[r²SCAN] monoclinic WPdCa2O6 (P2_1/c, #14): calculated least direct gap = 1.18 eV
[PBE+U] CdMn4O5 (I-4): magnetic moment = 0.00 μB/atom
[GGA-PBE] orthorhombic NiMgSb (Pnma, #62): density = 6.07 g/cm³, energy above competing phases = 94 meV/atom, cohesive energy = 3.29 eV/atom, states at Fermi level = 0.49 per eV per atom
[r2SCAN+rVV10] tetragonal BiCaRb (P4/nmm, #129): energy above competing phases = -84 meV/atom
[r2SCAN+rVV10] 1T-Ta2CS2 (P-3m1): density = 9.08 g/cm³, cohesive energy = 7.19 eV/atom, states at Fermi level = 0.26 per eV per atom
[r2SCAN+rVV10] orthorhombic IrAlS3 (Pna2_1, #33): density = 6.49 g/cm³, energy above competing phases = 58 meV/atom, cohesive energy = 4.95 eV/atom
[GGA-PBE] MnGaGe (P4/nmm): formation energy = -0.09 eV/atom
[r2SCAN+rVV10] tetragonal GaBaKTe5 (I4, #79): formation energy = -0.94 eV/atom
[HSE06] orthorhombic RbPO3 (Pbcm, #57): calculated band gap = 7.23 eV
[r2SCAN+U] Ca2AgFeO6 (P21/c): magnetic moment = 0.00 μB/atom
[HSE06] hexagonal ZnNaP (P-6m2, #187): calculated band gap = 1.21 eV
[GGA-PBE] tetragonal Be10Ce2C7 (I4/mmm, #139): density = 4.70 g/cm³, energy above competing phases = 30 meV/atom, cohesive energy = 5.52 eV/atom, states at Fermi level = 0.18 per eV per atom
[r²SCAN] NiTiS2 (P-3m1): density = 4.95 g/cm³, energy above competing phases = 69 meV/atom, cohesive energy = 4.93 eV/atom, states at Fermi level = 0.32 per eV per atom
[r2SCAN+U] CaNi(SeO3)2 (P-1): density = 4.03 g/cm³
[r2SCAN+rVV10] NaNiMnO4 (P21/m): largest atomic moment = 2.47 μB, magnetisation = 0.30 T, lead of parallel spins over the best other order = -50 meV per magnetic atom
[HSE06] trigonal Sr3TeS2 (P-3m1, #164): calculated least direct gap = 2.88 eV
[r²SCAN] tetragonal TcMnO4 (I4_1md, #109): formation energy = -1.83 eV/atom
[r2SCAN+rVV10] monoclinic UCI (C2/m, #12), ISPIN = 1: formation energy = -0.55 eV/atom
[r²SCAN] rhombohedral PtIrNiFe2 (R3m, #160): magnetic moment = 1.70 μB/atom
[G0W0 with the Bethe-Salpeter equation (from r2SCAN)] tetragonal CaCsAs (P4/nmm, #129): energy of the lowest direct exciton by G0W0 and the Bethe-Salpeter equation = 2.41 eV, calculated binding energy of the exciton that the optical gap counts = 0.38 eV
[r2SCAN+U] rhombohedral ReMnSr2O6 (R-3, #148): formation energy = -2.58 eV/atom
[r²SCAN] tetragonal CoMnCaGe2 (P4/mmm, #123): magnetic moment = 0.00 μB/atom
[r2SCAN+U] LiMn2GaO6 (P31c): largest atomic moment = 2.64 μB, magnetisation = 0.75 T, lead of parallel spins over the best other order = 1.1 meV per magnetic atom
[r²SCAN] orthorhombic Ir2CoCaSi2 (Cmmm, #65): density = 9.81 g/cm³, energy above competing phases = 123 meV/atom, cohesive energy = 5.79 eV/atom, states at Fermi level = 0.42 per eV per atom
[r²SCAN] monoclinic MnNi4Li3O8 (C2/m, #12) (remark: the magnetic order is undecided): largest atomic moment = 2.53 μB, magnetisation = 0.00 T, size of the spin polarisation at Fermi level = 100 %, lead of parallel spins over the best other order = -75 meV per magnetic atom
[DD-RSH-CAM with spin-orbit coupling] CsInBr4 (I-4): calculated band gap = 5.79 eV
[r2SCAN+rVV10] TlCaI3 (Pnma): formation energy = -1.39 eV/atom
[r²SCAN] Fe2RuP (I-4): volume = 12.3 Å³/atom
[r²SCAN] rhombohedral ReCoO4I (R3m, #160) (remark: the magnetic order is undecided): magnetic moment = 0.00 μB/atom
[r²SCAN] brown-phase CuLa2BaO5: density = 6.76 g/cm³, energy above competing phases = -10 meV/atom, cohesive energy = 6.00 eV/atom
[r²SCAN] hexagonal Cr2TiZrGe2 (P-62m, #189): formation energy = -0.49 eV/atom
[r²SCAN] orthorhombic EuAs2O4 (Aea2, #41): volume = 16.0 Å³/atom